| Compound | Case | Method | Remark | Result |
|---|---|---|---|---|
| an adlayer of CH3 on Si-terminated CoSi2(111) | 1.12 nm² cell | rev-vdW-DF2 | not checked against measurements; the surface itself rearranges; at best metastable in rev-vdW-DF2; a forced packing, past saturation | average adsorption energy per adsorbate at a coverage of 13.5 nm⁻² (negative if bound) -1.19 eV |
| 3C-SiC (F-43m) with Sb on 3.7% of the Si sites (1.8×10²¹ cm⁻³) | periodic array of neutral dopants, at the undoped r2SCAN lattice, no spin-orbit coupling | TASK on r2SCAN geometries | the same calculation in HSE06 missed its lab check | Fermi level relative to the valence band maximum 2.681 eV; conduction-electron optical mass m_opt 0.357 m0; unscreened plasma frequency 2.63 eV |